Simulation summary

With r²SCAN, we obtain for Y12Fe2In3 (I4/mmm) an average Bader volume of Y of 23.0 Å³, an average Bader volume of Fe of 29.8 Å³ and an average Bader volume of In of 46.7 Å³. With r2SCAN+rVV10, we obtain for CsAu2UI8 (C2/m) an Au–I nearest-neighbor distance of 2.57 Å, a U–I nearest-neighbor distance of 2.92 Å and a Cs–I nearest-neighbor distance of 3.85 Å. With r²SCAN, we obtain for RuRh3Al4 (Pmmm) an interband ε_2 at 3 eV of 12 and an interband ε_2 at 5 eV of 5.3. Calculations on Sc7Fe2Se2 (Imm2) with r²SCAN yield a net magnetization of 0.0 μ_B/atom.